DFT results

Task: estimate the HSE06 ΔSCF on r2SCAN geometries result for C on O's site next to N on O's site in HfZrO4 [Pc] (polar orthorhombic phase, Hf and Zr in alternate (001) planes, charge -1, on the O site with 2 Hf at 2.12 to 2.24 Å and 2 Zr at 2.15 to 2.26 Å and the O site with 2 Zr at 2.04 to 2.16 Å and 1 Hf at 2.13 Å, atom: N with 1 C at 1.52 Å, 2 Hf at 2.07 to 2.88 Å and 2 Zr at 2.18 Å, part of the defect) (remark: such values missed their lab check).
Answer: ΔEB(N 1s) relative to N_O (q = -1) 1.30 eV

Task: estimate the PBEsol ΔSCF on r2SCAN+rVV10 geometries result for an N atom (in C10H24N3W; bonded to 2 C and W) of reacted W(NtBu)2(NMe2)2 (split into C10H24N3W (on Ru) and C2H6N (on Ru)) on bare Ru(0001) (coverage 0.63 per nm²) (remark: not checked against measurements; other products may be lower).
Answer: core-level N 1s binding-energy shift (relative to N bonded to 2 C and W in gaseous W(NtBu)2(NMe2)2, after adding the adsorbate-free surface's work function) 0.02 eV